DFT results

Mo [Im-3m], cleavage through a sheet of Si on Mo sites in the (100) plane, 2.52 Si per nm² or 1 per 4 primitive cells of the plane, neutral cell, cut between atomic planes 1.58 Å apart
functional: PBEsol on rescaled r2SCAN geometries
remark: the same calculation in r2SCAN missed its lab check; may be of another magnetic state
change in relaxed ideal work of fracture per Si atom (energy at the new surface minus that in the bulk, negative if embrittling): -1.27 eV
relative change in relaxed cleavage energy compared with the pristine crystal: -7.3 %